compound  symmetry  method  result
Ba3WO6  C2/m  r2SCAN  distance between the nearest tungsten and oxygen atoms 1.93 Å; distance between the nearest barium and oxygen atoms 2.58 Å
Sr6ZnNb2O12  C2/m  r2SCAN  distance between the nearest niobium and oxygen atoms 1.91 Å; distance between the nearest zinc and oxygen atoms 2.05 Å; distance between the nearest strontium and oxygen atoms 2.36 Å
SrMg2F6  P-31m  r2SCAN  distance between the nearest magnesium and fluorine atoms 1.98 Å; distance between the nearest strontium and fluorine atoms 2.44 Å
AsO4Rh  I4_1md  r2SCAN  distance between the nearest arsenic and oxygen atoms 1.80 Å; distance between the nearest rhodium and oxygen atoms 1.96 Å
ClO3ScSr2  P4/nmm  r2SCAN  distance between the nearest scandium and oxygen atoms 1.97 Å; distance between the nearest strontium and oxygen atoms 2.40 Å; distance between the nearest scandium and chlorine atoms 2.98 Å
SrMgB2O5  P21/c  r2SCAN  distance between the nearest boron and oxygen atoms 1.35 Å; distance between the nearest magnesium and oxygen atoms 1.99 Å; distance between the nearest strontium and oxygen atoms 2.54 Å
In2SeTe2  Cc  r2SCAN+rVV10  distance between the nearest indium and selenium atoms 2.54 Å; distance between the nearest indium and tellurium atoms 2.82 Å
AuCdCsS2  Cmme  r2SCAN+rVV10  distance between the nearest gold and sulfur atoms 2.32 Å; distance between the nearest cadmium and sulfur atoms 2.59 Å; distance between the nearest cesium and sulfur atoms 3.52 Å
Ba2CuO4  I4/mmm  r2SCAN  distance between the nearest copper and oxygen atoms 1.90 Å; distance between the nearest barium and oxygen atoms 2.71 Å
Cl3KMg  P4/mbm  r2SCAN  distance between the nearest magnesium and chlorine atoms 2.49 Å; distance between the nearest potassium and chlorine atoms 3.20 Å
FeMoO6Sr2  C2/m  r2SCAN+U  distance between the nearest molybdenum and oxygen atoms 1.92 Å; distance between the nearest iron and oxygen atoms 2.01 Å; distance between the nearest strontium and oxygen atoms 2.61 Å
beta-MnS  F-43m  r2SCAN  distance between the nearest manganese and sulfur atoms 2.40 Å
SeZn  Fm-3m  r2SCAN  distance between the nearest zinc and selenium atoms 2.66 Å
TlCdFeF6  P-31c  r2SCAN+U  distance between the nearest iron and fluorine atoms 1.95 Å; distance between the nearest cadmium and fluorine atoms 2.24 Å; distance between the nearest thallium and fluorine atoms 2.79 Å
LaO4SrV  I4mm  r2SCAN+U  distance between the nearest vanadium and oxygen atoms 1.93 Å; distance between the nearest lanthanum and oxygen atoms 2.31 Å; distance between the nearest strontium and oxygen atoms 2.43 Å
Ba2YNbO6  Fm-3m  r2SCAN  distance between the nearest niobium and oxygen atoms 2.00 Å; distance between the nearest yttrium and oxygen atoms 2.23 Å; distance between the nearest barium and oxygen atoms 2.99 Å
F6RuSr  P-1  r2SCAN  distance between the nearest ruthenium and fluorine atoms 1.88 Å; distance between the nearest strontium and fluorine atoms 2.66 Å
Ba5Cl2O9Ta2  P6_3/mmc  r2SCAN  distance between the nearest tantalum and oxygen atoms 1.89 Å; distance between the nearest barium and oxygen atoms 2.54 Å; distance between the nearest barium and chlorine atoms 3.13 Å
Rb2SnSi3O9  P63/m  r2SCAN  distance between the nearest silicon and oxygen atoms 1.60 Å; distance between the nearest tin and oxygen atoms 2.04 Å; distance between the nearest rubidium and oxygen atoms 2.92 Å
Ag2Si2Yb  I4/mmm  r2SCAN  dNN(Si–Si) 2.27 Å; distance between the nearest silver and silicon atoms 2.58 Å; distance between the nearest ytterbium and silicon atoms 3.16 Å
K3O8P2Tb  P2_1/m  r2SCAN  distance between the nearest phosphorus and oxygen atoms 1.53 Å; distance between the nearest terbium and oxygen atoms 2.26 Å; distance between the nearest potassium and oxygen atoms 2.59 Å
MoO7Sc3  C222_1  r2SCAN+U  distance between the nearest molybdenum and oxygen atoms 1.88 Å; distance between the nearest scandium and oxygen atoms 2.07 Å
AgOCN  P21/m  r2SCAN+rVV10  distance between the nearest carbon and oxygen atoms 1.19 Å; distance between the nearest carbon and nitrogen atoms 1.20 Å; distance between the nearest silver and nitrogen atoms 2.12 Å
Ca5SrTe6  C2/m  r2SCAN+rVV10  distance between the nearest calcium and tellurium atoms 3.14 Å; distance between the nearest strontium and tellurium atoms 3.26 Å
Ba3GeMgN4  Pnna  r2SCAN  distance between the nearest germanium and nitrogen atoms 1.90 Å; distance between the nearest magnesium and nitrogen atoms 2.12 Å; distance between the nearest barium and nitrogen atoms 2.72 Å
Ag2BiO3  Pnn2  r2SCAN  distance between the nearest bismuth and oxygen atoms 2.09 Å; distance between the nearest silver and oxygen atoms 2.12 Å
ordered Hg0.5Cd0.5Se  P3m1  r2SCAN+rVV10  distance between the nearest cadmium and selenium atoms 2.64 Å; distance between the nearest mercury and selenium atoms 2.66 Å
Cu2InGaS4  I-42m  r2SCAN  distance between the nearest copper and sulfur atoms 2.30 Å; distance between the nearest gallium and sulfur atoms 2.30 Å; distance between the nearest indium and sulfur atoms 2.49 Å
Lu2Ti2O7  C2/m  r2SCAN  distance between the nearest titanium and oxygen atoms 1.82 Å; distance between the nearest lutetium and oxygen atoms 2.16 Å
Mo2O7Sm2  I4_1/a  r2SCAN+U  distance between the nearest molybdenum and oxygen atoms 2.01 Å; distance between the nearest samarium and oxygen atoms 2.26 Å
nordenskiöldine (B2CaO6Sn)  -  r2SCAN  distance between the nearest boron and oxygen atoms 1.38 Å; distance between the nearest tin and oxygen atoms 2.06 Å; distance between the nearest calcium and oxygen atoms 2.37 Å
CuGaI4  I-4  r2SCAN+rVV10  distance between the nearest gallium and iodine atoms 2.58 Å; distance between the nearest copper and iodine atoms 2.59 Å